DFT results

HSE06 predicts that SrCaAg4S4 in C2/m has a mean distance between the strontium site and the 6 closest atoms of 2.962 Å.
r²SCAN predicts that Sr4AsSbBr2 in No. 10 has a mean distance between the strontium site and the 6 closest atoms of 3.283 Å.
rVV10 predicts that In2SrCl2Br2 in No. 12 has a mean distance between the strontium site and the 6 closest atoms of 2.933 Å.
PBEsol predicts that Sr6SeTe5 in No. 12 has a mean distance between the strontium site and the 6 closest atoms of 3.271 Å.
r²SCAN gives SrNbSbO6 in No. 8 a mean distance between the strontium site and the 6 closest atoms of 2.528 Å.
HSE06 predicts that SrLa2TiO6 in C2/m has a mean distance between the strontium site and the 6 closest atoms of 2.436 Å.
r²SCAN predicts that SrBiS2Cl in C2/m has a mean distance between the strontium site and the 6 closest atoms of 2.946 Å.